DFT results

With HSE06+D3, we obtain for HfP2S6 [#146] a theoretical energy band gap of 2.79 eV.
Calculations on Mg24HgZn7O32 [#123] with r²SCAN yield a V/N of 9.6 Å3/atom.